DFT results

[Cd(C2H4O7P2)(H2O)4]2− in water, distorted octahedral, singlet, ligand bound by 2 phosphoryl O, protonated at alcohol O; ligand, in any protonation state: 1-hydroxyethane-1,1-diphosphonate
functional: B3LYP-D4/C-PCM with no outer waters
bond distance d(O–H) for the H with the most positive atomic charge: 0.972 Å
zero-point vibrational energy (ZPVE): 476.9 kJ mol⁻¹
CN of Cd: 6

SiCl2I2* -> SiClI2* + Cl* on δ-Ni2Si(100) with Ni termination, in the b < a < c setting
functional: optB88-vdW//rev-vdW-DF2
remark: not checked against measurements; a bond is so stretched that an adsorbate may be little more than its pieces
reaction energy for separately adsorbed reactants and products: -1.47 eV

amorphous In-Ga-Zn-O (In:Ga:Zn = 1:1:2), O atom (neighbours Zn at 1.83 Å (which has 3 O), Ga at 1.85 Å (4 O), Zn at 1.95 Å (5 O); 3.48 Å from the defect) at an O vacancy (charge +2; the missing O was bonded to 1 Ga and 2 Zn; nearest metals Zn at 2.4 Å, Zn at 2.5 Å, Ga at 3.0 Å, Zn at 3.6 Å and Zn at 3.6 Å)
functional: r2SCAN
remark: not checked against measurements; a learned potential made the glass; without the cell's charged background, about 0.2 eV higher per unit of positive charge; with the core hole its sign may differ
initial-state O 1s binding energy relative to the average for oxygen in the defect-free film: -0.10 eV
initial-state contribution to the O 1s binding energy shift, referenced to the same atom with no defect present: 0.49 eV

tetragonal Al3AuLa (I4mm), structure optimized with r2SCAN
functional: PBEsol + Boltzmann transport with a constant mean free path
remark: the same calculation in r2SCAN missed its lab check
apparent charge-carrier density from the modulus of the mean Hall constant at 295 K: 1.61 ×10²² cm⁻³
μ_H/λ at 295 K (mean free path λ in nm): 1.72 cm²/Vs